4H-SiC [P63mc], interstitial F next to interstitial F, 4H polytype, charge -1, spin 1/2, about Cs symmetry, nucleus: C with 4 Si at 1.85 to 1.89 Å, 2.65 Å from the atom with the most spin, mean of 2 alike by HSE (remark: this charge is never the stable one) => isotropic ¹³C hyperfine coupling a 27.7 MHz, axial ¹³C hyperfine coupling b (A∥ = a + 2b) 3.63 MHz, net spin on the atom (in its Voronoi cell) 0.036 electrons, net s spin on the atom (in its PAW sphere) 0.004 electrons, net p spin on the atom (in its PAW sphere) 0.017 electrons
diamond (carbon), carbon vacancy (V_C), charge +1, spin 1/2, about C2v symmetry, nucleus: C with 4 C at 1.53 to 1.55 Å, 2.42 Å from the atom with the most spin, mean of 2 alike by DD-PBE0 on HSE06 geometries => isotropic ¹³C hyperfine coupling a 25.0 MHz, axial ¹³C hyperfine coupling b (A∥ = a + 2b) 4.08 MHz, net spin on the atom (in its Voronoi cell) 0.031 electrons